Simulation summary

Formula  Symmetry  System  Method  Remark  Result
ferroelectric orthorhombic HfO2  -  Mg-F pair (MgHf–FO)  r2SCAN  -  metastable transition level above valence band (0/-1) 0.12 eV; metastable transition level above valence band (-1/-2) 5.05 eV; metastable transition level above valence band (-2/-3) 4.85 eV
baddeleyite (ZrO2)  -  N-Ge pair (NO–GeZr)  HSE06  -  metastable transition level above valence band (+3/+2) 2.40 eV; metastable transition level below conduction band (+3/+2) 2.81 eV; metastable transition level above valence band (+2/+1) 1.81 eV; metastable transition level below conduction band (+2/+1) 3.39 eV; metastable transition level above valence band (+1/0) 2.53 eV; metastable transition level below conduction band (+1/0) 2.68 eV
Hf1 O4 Zr1  Pc  vacancy-Si pair (VZr–SiHf), ordered alloy phase  r2SCAN  Si_Hf–v_Zr(-4) may not be converged; Si_Hf–v_Zr can rearrange into a lower defect  metastable transition level above valence band (-3/-4) 0.82 eV